Calculated properties

PBEsol gives Pt$_{4}$SnSr (F-43m) a wavenumber of the lowest-lying optical phonon at the Brillouin zone centre (negative if imaginary) of 20.36 cm-1. PET-MAD-S 1.6 (machine-learned potential) gives BeHg$_{3}$S$_{4}$ (P-43m) a wavenumber of the lowest-lying optical phonon at the Brillouin zone centre (negative if imaginary) of 27.34 cm-1.